Simulation summary

According to HSE, a near-interfacial H_i defect in the SiO<sub>2</sub>-on-Si(001) structure (model #2) (0.1 Å into the Si from interface 2, bonded to 2 Si at charge +1, bonded to 1 Si at charge -1, Fermi level at the VBM of Si, against H2 molecules) (remark: one site in one model; not checked against measurements) has a formation energy (charge 0) of 0.93 eV.

At the HSE level, interstitial H near the interface of monoclinic HfO2(001) on amorphous SiO2 (0.6 Å into the monoclinic HfO2 from interface 2, bonded to 1 O at charge +2, bonded to 1 Hf + 1 Si at charge -1, Fermi level at the VBM of monoclinic HfO2, against H2 molecules) (remark: one site in one model; not checked against measurements) shows a formation energy (charge +2) of -2.63 eV.

At the HSE06 (relaxed in HSE06) level, interstitial chlorine in amorphous indium gallium oxide (In:Ga = 3:1) (site optimized at q = -1 to chloride, Cl bound to In neighbors at 2.63 Å, 2.72 Å and 2.84 Å, ε<sub>F</sub> at the CBM, Cl chemical potential from ½Cl<sub>2</sub>) (remark: a learned potential made the glass; not checked against measurements; one site in one model) shows a formation energy (charge -1) of 0.07 eV.

At the optB88-vdW//rev-vdW-DF2 level, AlH(Me-amd) on Cu(111) (Me-amd: N,N'-dimethylacetamidinate) (remark: the same calculation in rev-vdW-DF2 missed its lab check) shows a formation energy (against Al(s), CH4(g), NH3(g) and H2(g)) of 2.16 eV.

At the RPBE//rev-vdW-DF2 level, NH<sub>2</sub>NH adsorbed on the MeCp-precovered Ir(111) surface (1.2 MeCp/nm²) (supercell area of 1.61 nm²) (remark: the same calculation in rev-vdW-DF2 missed its lab check on clean surfaces) shows a formation energy (against NH3(g) and H2(g)) of 1.76 eV.

At the r2SCAN+rVV10//rev-vdW-DF2 level, CCHCHCHC(C)CHC on CN/Ru(0001) at a precoverage of 2.0 CN/nm² (supercell area of 1.02 nm²) (remark: the same calculation in rev-vdW-DF2 missed its lab check on clean surfaces) shows a formation energy (against CH4(g) and H2(g)) of 8.47 eV and a change in adsorption energy from the clean surface (positive if weaker) of 0.15 eV.

According to rev-vdW-DF2, CHNC(CH<sub>3</sub>)NC(ads) on Co(0001) (remark: this method missed its lab check; some starts fell apart, so it may be short-lived) has a formation energy (against CH4(g), NH3(g) and H2(g)) of 5.16 eV.

At the optB88-vdW//rev-vdW-DF2 level, CH<sub>3</sub>CHC adsorbed on the Si-terminated (112) surface of tetragonal MoSi<sub>2</sub> (remark: the same calculation in rev-vdW-DF2 missed its lab check; the surface itself rearranges) shows a formation energy (against CH4(g) and H2(g)) of 2.52 eV.

At the r²SCAN level, a-In-Ga-Zn-O (In:Ga:Zn = 2:1:2) containing an F_i defect (fluoride site in the -1 state, cation–F distances 2.12 Å (In), 2.39 Å (Zn), 2.48 Å (In), E<sub>F</sub> at the CB edge, vs. ½F<sub>2</sub>) (remark: a learned potential made the glass; not checked against measurements; one site in one model) shows a formation energy (charge -1) of -3.34 eV.

At the DD-PBE0 level, interstitial Cl in amorphous In-Zn oxide (In:Zn = 5:1) (at a site where it rests at charge -1 as a chloride ion, with Cl bonded to In at 2.57 Å, In at 2.68 Å, In at 2.95 Å, Fermi level at the conduction band minimum, against ½Cl2) (remark: a learned potential made the glass; not checked against measurements; one site in one model) shows a formation energy (charge -1) of -0.11 eV.

At the DD-PBE0 level, a-In-Ga-Zn-O (In:Ga:Zn = 1:3:6) containing an O_i defect (peroxide configuration when the defect charge is 0, one O coordinated to Zn at 1.96 and 1.98 Å, the other to Zn at 2.01 and 2.07 Å, Fermi energy at the conduction band edge, relative to ½O<sub>2</sub>) (remark: a learned potential made the glass; not checked against measurements, and a related check on crystals missed; one site in one model; includes a lasting rearrangement of the glass) shows a formation energy (charge 0) of 0.80 eV.

According to rev-vdW-DF2, Al(CH<sub>3</sub>)<sub>2</sub>* on Al–Ni-terminated NiAl(110) with 3.7 preadsorbed Cp groups per nm² (supercell area of 1.64 nm²) (remark: this method missed its lab check on clean surfaces; an adsorbed state may be short-lived) has a formation energy (against Al(s), CH4(g) and H2(g)) of 0.91 eV.